First-principles data

Task: estimate the GGA-PBEsol result for a neutral P vacancy (site 1 of 5) in TaNb5AsP5 (Cm) (36-atom cell, from the pure elements) (remark: doubtful).
Answer: E_f 4.39 eV

Task: estimate the PET-OMat-S (machine-learned potential) result for orthorhombic ZrTiSi4 (Amm2).
Answer: cell volume per atom 15.6 Å³/atom

Task: estimate the vdW-DF-cx result for neutral W on the Mo site (site 2 of 2) in orthorhombic WMo3Te8 (Imm2) (24-atom supercell, referenced to the pure elements) (remark: doubtful: it includes the strain energy of another functional's geometry).
Answer: E_f 0.67 eV

Task: estimate the DFT-LDA result for monoclinic In2AlP3(010) (Cc) (t_film = 12.2 Å).
Answer: electron affinity (EA) 4.33 eV